Computed values

spinel Ga2CdO4 by HSE06 => net spin moment 0.00 μ_B/atom
Sc4PtGe3 in Pmm2 by r2SCAN => calculated band gap 0.00 eV
Cu3IrLa2 in R-3m by r2SCAN => calculated density 10.04 g/cm³, energy above the convex hull of competing phases 106 meV per atom, cohesive energy E_c 4.72 eV per atom, DOS at E_F 0.66 per eV per atom
Rh8PbSr7Te8O48 in P1 by r2SCAN => calculated density 5.62 g/cm³, energy above the convex hull of competing phases 9 meV per atom, cohesive energy E_c 4.52 eV per atom
Al2Fe3Ge in P-3m1 by r2SCAN => compression modulus 116 GPa
M-fergusonite NbErO4 by r2SCAN => cell volume per atom 12.0 Å³ per atom
Ni2Fe5 in I4/mmm by r2SCAN => lowest energy change on exchanging the positions of two dissimilar atoms -0.27 eV
MnFePd6 in P4/mmm, (113) surface by r2SCAN => specific surface energy 1.74 J/m2
CrHf15O32 in P1, (100) surface by r2SCAN => specific surface energy 1.71 J/m2
Mg2InSbN4 in Pmn21, Bi on Mg's site by a hydrogen-like model (on r²SCAN's band mass) (remark: a hydrogen-like estimate) => donor level below the CBM (HSE06) 0.03 eV
CdK4Cl6 in R-3c by r²SCAN+rVV10 => calculated band gap 4.74 eV
Ga2GeO5(010) surface in P-1 by r2SCAN => ionization potential (IP) 7.71 eV
ordered Mg0.125Cd0.875O in P3m1 by HSE06 => formation energy -1.22 eV per atom
Ga2Cu2SeS3 in C2 by r²SCAN+rVV10 => net spin moment 0.00 μ_B/atom
SnCdCu2SeS3 in Cm by r²SCAN+rVV10 => rigidity modulus 24 GPa, Young's modulus of elasticity 64 GPa
Nb4CrSi3 in I4/mcm by r2SCAN => rigidity modulus 114 GPa, Young's modulus of elasticity 283 GPa
SrAg5 in P6/mmm, (30-31) surface by r2SCAN => specific surface energy 0.84 J/m2
SnHgCu2Te2Se2 in C2 by HSEsol => calculated minimum direct energy gap 0.39 eV, calculated band gap with SOC 0.26 eV, calculated density 6.73 g/cm³
α-Ta2C in P-3m1 by r2SCAN => weighted surface energy of the Wulff shape 2.85 J/m2, Wulff area fraction of the main facet family 75 %, degree of flatness of the equilibrium particle shape 1, elongation of the equilibrium crystal habit 1.01, Wulff shape sphericity Ψ 0.88, formation energy of a 5 nm nanoparticle -0.363 eV per atom
Y2MnIr3 in P63/mmc by r2SCAN => compression modulus 168 GPa
Cd2HgSe2S in P3m1 by HSE06 => net spin moment 0.00 μ_B/atom
Hg2GeSe4 in I-4, gap: HSE06, wavelength: 589, thickness: 500 by r²SCAN+rVV10 with independent particles and HSE06's gap => difference in optical absorption threshold between polarizations 0.08 eV, optical absorption coefficient α at 589 nm 6.21 per μm, maximum theoretical power conversion efficiency (PCE) of a solar absorber layer 500 nm thick 31.1 %, ion-clamped dielectric constant within the independent-particle approximation (IPA) 9.01
IrO2 in Pa-3, neutral O vacancy (V_O), in the oxygen-rich limit by r2SCAN => ΔE_f 4.06 eV
SnTi2O6(11-22) surface in P-31m by r2SCAN => specific surface energy 1.16 J/m2
Ta2Te in P4/nmm by vdW-DF3-opt2 => calculated density 12.62 g/cm³, energy above the convex hull of competing phases -7 meV per atom, DOS at E_F 0.81 per eV per atom
Heusler AlMnPd2 in Fm-3m by r2SCAN (remark: the magnetic order is undecided) => net spin moment 1.09 μ_B/atom
Hf2BBi in P63/mmc by r²SCAN+rVV10 => rigidity modulus 64 GPa, Young's modulus of elasticity 163 GPa
BaSi2B2O8 in Pnma by r2SCAN => calculated density 3.75 g/cm³, energy above the convex hull of competing phases -14 meV per atom, cohesive energy E_c 6.57 eV per atom
Zr3Si in P42/n, compare: mixture by RPBE => RPBE equilibrium volume 21.06 Å³ per atom, RPBE enthalpy of formation ΔH_f at 0 K -0.563 eV per atom [observed: formation enthalpy -52 kcal/mol (single crystal, 298.15 K)]
claudetite II (As2O3) by r²SCAN+U => formation energy -1.35 eV per atom [observed: formation enthalpy -312.8 kcal/mol for As4O6 (monoclinic, 298 K)]
Ba2BN2Br in R-3m, (10-14) surface by r²SCAN+rVV10 => specific surface energy 0.45 J/m2
MnPtZn2 in Pmmn, (100) surface by r2SCAN => work function Φ 4.70 eV